Calculated properties

eta-Zr3V3N; r²SCAN; E_f: -0.6 eV per atom
YSCl (Pmmn); HSE; calculated Eg: 3.9 eV
K-Sr compound K3Sr (Pm-3m); r²SCAN; magnetization M: 0.0 Bohr magnetons per atom
La-Cu-Sn compound La2Cu2Sn (P4/mbm), (301) surface; r²SCAN; workfunction: 3.0 eV
strontium diazide (Sr(N3)2) (Fddd); r²SCAN; calculated Kane energy EP of the lowest direct interband transition: 0.00 eV
Ba10Ge7O3 (P-6m2); r²SCAN; V/N: 31 Å3/atom
B2AsP (I-42d); r²SCAN+rVV10; maximum directional lattice thermal conductivity at 300 K from the Boltzmann transport equation with r2SCAN: 269.00 W/(m K)
yttrium diselenide (YSe2) (Immm); r²SCAN; E_f: -1.8 eV per atom